First-principles data

Q: What does r2SCAN give for Y4Al2O [I4/mmm]?
A: The shear modulus is 41.3 GPa, the Young's modulus is 104 GPa, the Poisson ratio is 0.26, the density is 4.19 g/cm³, the hydrostatic bulk modulus is 70.2 GPa and the universal anisotropy index is 0.68.

Q: What does r2SCAN+rVV10 give for Br4O3Tc2 [C2/m]?
A: The net magnetic moment is 0.0 μB/atom.

Q: What does r2SCAN give for intermetallic Sc3Ni2Ga [P4/mmm]?
A: The mean Bader charge (Sc) is 1.47 e, the mean Bader charge (Ni) is -1.55 e and the mean Bader charge (Ga) is -1.31 e.

Task: estimate the r2SCAN result for ordered Sr0.5Ca0.5 [P4/mmm].
Answer: daylight through a 10 nm film 66 %, width of hyperbolic range 0.00 eV and mean interband ε2 from 800 to 2500 nm 19